DFT results

Ga6N3P2As (Pm), neutral vacancy on the N sublattice (site 2 of 3), 24-site supercell
functional: DFT-PBEsol
density of electronic states g(E) within roughly 0.4 eV on either side of the Fermi level: 0.133 states/eV per atom

(110) ordered PbSe0.75Te0.25 surface (P4/mmm), slab thickness = 15.5 Å
functional: DFT-r2SCAN
ionization potential: 4.56 eV

ordered Mg0.2Cd0.8Te (R3m), S replacing Te (site 5 of 5), sublattice concentration 1/20
functional: DFT-HSE06
substitution energy E_sub: -0.28 eV

GaPd6Zr (P4/mmm)
functional: DFT-r2SCAN
density of electronic states g(E) within roughly 0.4 eV on either side of the Fermi level: 0.387 states/eV per atom